Cu2GaBSe4 (I-4, No. 82) by DD-r²SCANH with spin-orbit coupling → DD-r²SCANH direct–fundamental gap difference Eg,dir − Eg 0.00 eV
Mn3Co4Ge (I4/mmm, No. 139), double counting: fixed, bands: r2scan, kelvin: 600, wavelength: 5000 by r²SCAN+DMFT at 600 K with a fixed double counting → calculated paramagnetic-state gap in the dynamical mean-field theory calculation of optical properties 0.0 eV, reflectance at a wavelength of 5000 nm from dynamical mean-field theory 85 %, α(5000 nm) from DMFT 31.4 per μm, optical spectral weight ratio SW_DMFT/SW_band (0.5 eV cutoff) 70 %, solar absorptance αs of a planar surface (DMFT) 33 %, visible light transmittance of a 10 nm metal film (DMFT) 20 %
MgGaAl (I41/amd), (116) surface by r2SCAN meta-GGA → WF 3.80 eV
LiBa2Pd (R3m, No. 160) by r²SCAN+rVV10 → rigidity modulus 7 GPa, modulus of elasticity in tension 17 GPa